AM05 run on trigonal Zr₃NbIn₂C₂ [P3m1] finished: calculated electronic band gap = 0.0 eV